orthorhombic Al2Ga2P3Sb (Amm2, no. 38), neutral Ga vacancy defect (Vac_Ga) (next to 2 P and 2 Sb), vs. pure elements, 32 atoms/cell / rVV10 (remark: doubtful: it includes the strain energy of another functional's geometry) / formation energy 1.50 eV
tetragonal Ca2Ge4Pd3Rh (P-4m2, no. 115), neutral Rh vacancy defect (Vac_Rh), vs. pure elements, 40 atoms/cell / HSE06 (remark: doubtful: it includes the strain energy of another functional's geometry) / formation energy 2.43 eV
Sc5ZrP6 (C2/m), neutral P vacancy (site 2 of 2), 36-atom cell, from the pure elements / r2SCAN / formation energy 3.47 eV
tetragonal Co4Cu (I4/mmm, no. 139), neutral Co vacancy defect (Vac_Co) (next to 12 Co), 25-atom supercell, Cu-rich conditions / r2SCAN / formation energy 1.90 eV
Ag2ZnAsS4 (I-4), neutral Ag vacancy (site 1 of 2), 32-atom cell, from the pure elements / r²SCAN+D3(BJ)-ATM / formation energy 0.19 eV
tetragonal As5La8P (I-4, no. 82), neutral As vacancy defect (Vac_As) (site 2 of 2), vs. pure elements, 28 atoms/cell / HSE06 (remark: doubtful: it includes the strain energy of another functional's geometry) / formation energy 4.18 eV
orthorhombic Ge3Y5 (Fmmm, no. 69), neutral interstitial C (C_i), 32-atom supercell, Y-rich conditions / r2SCAN / formation energy 0.29 eV
trigonal Ge5Si7Sn4 (P3m1, no. 156), neutral Si vacancy defect (Vac_Si) (site 2 of 7), vs. pure elements, 48 atoms/cell / TM (remark: doubtful: it includes the strain energy of another functional's geometry) / formation energy 0.93 eV
triclinic Pb2Se5 (P1, no. 1), neutral native Pb interstitial (Pb_i), 35-atom supercell, Pb-rich conditions / SevenNet-l3i5 (machine-learned potential) / formation energy -0.11 eV
Al2NP (Pmn21), neutral P-on-Al antisite (4-fold site), 32-atom cell, from the pure elements / r2SCAN / formation energy 2.23 eV
rhombohedral Mg2Pd3Sn2 (R3m, no. 160), neutral Sn vacancy defect (Vac_Sn) (11-fold site), vs. pure elements, 28 atoms/cell / r2SCAN / formation energy 2.06 eV
Ba3Ti2SnO9 (Cmm2), neutral Ti vacancy, 30-atom cell, from the pure elements / r²SCAN+D3(BJ) / formation energy 16.04 eV
tetragonal Ag2SbSc (P4/mmm, no. 123), neutral Sb on the Sc site (Sb_Sc), vs. pure elements, 32 atoms/cell / PBEsol / formation energy 3.33 eV
CaCuIn4 (P21/m), neutral In-on-Cu antisite, 24-atom cell, from the pure elements / optB88-vdW (remark: doubtful: it includes the strain energy of another functional's geometry) / formation energy 1.42 eV
trigonal Ba3LaO9Sn2 (P-3m1, no. 164), neutral Ba vacancy defect (Vac_Ba) (site 1 of 2), vs. pure elements, 30 atoms/cell / r2SCAN / formation energy 10.11 eV
BaIrPdO6 (P312), neutral Ba interstitial, 27-atom cell, from the pure elements / r2SCAN / formation energy -3.85 eV